Simulation summary

1. V4CrMn [P4/mmm]: SCAN+rVV10 enthalpy of formation -0.10 eV per atom